Simulation summary

At the DFT (r2SCAN) level, an O atom (bonded to 2 In and 2 Zn; 3.17 Å from the defect) at an O vacancy holding two H (charge 0; as two H on metals; the missing O was bonded to 3 In and 1 Zn; nearest metals Zn at 1.9 Å, In at 2.2 Å, In at 2.2 Å, In at 2.3 Å and Zn at 3.0 Å) in InGaZnO4 in the amorphous phase (remark: such values missed their lab check; a learned potential made the glass) shows a NQCC C_Q for ¹⁷O of -2.78 MHz and a ηQ of 0.55.